Calculated properties

| Compound | Space group | System | Functional | Remark | Result | measured |
|---|---|---|---|---|---|---|
| manganese titanium oxide MnTiO$_3$ | R3c, #161 | Bi atom occupying a Ti lattice site, substituted fraction x = 1/8 | PBEsol | - | total spin moment m$_s$ of the cell 1 μB; largest atomic spin magnetic moment 4.199 μB | - |
| MnP-type NiSi | Pnma | (100) surface, 10.2 Å film | PBE | - | WF 4.65 eV | NiSi (Pnma): work function 4.84 eV |
| FePd | R-3m | (10-10) surface, 5.5 Å film | PBE | - | surface formation energy 1.63 J/m² | - |
| Au$_2$SbAsO$_8$ | C2, #5 | - | PBEsol | doubtful: it includes the strain energy of another functional's geometry | mixing enthalpy with respect to C2/c AuAsO$_4$ and C2/c AuSbO$_4$ 57.07 meV atom⁻¹ | - |